Computed values

α-cristobalite SiO2(101) with 4.9 single silanols per nm², band of the O-H stretch of OH bonded to Hf (one mode per cell) at the reacting site after the step Hf-O-H* + TiCl4 → Hf-O-TiCl3* + HCl (earlier: HfCl4 binds at O-H and loses Cl as HCl, then H2O replaces the grafted group's Cl with OH, releasing HCl (three times)), 1.6 nm² cell by r2SCAN+rVV10 (remark: the product may have lower forms) -> ⟨d⟩ of the stretching bonds 0.958 angstrom, longitudinal interatomic force constant (Cartesian IFC) of the bond 51.3 eV/Å²